Calculated properties

GGA-PBEsol predicts that the (100) face of orthorhombic Ti5Pd in No. 65 (6.6-Å-thick slab) has a density of states within about 0.2 eV of the Fermi level of 1.714 states/eV per atom. PBEsol+SOC predicts that YMn2B2 in I4/mmm has a density of states within about 0.2 eV of the Fermi level of 0.703 states/eV per atom, a largest spin moment on one atom of 0.881 μB and a largest orbital moment on one atom, in size of 0.006 μB.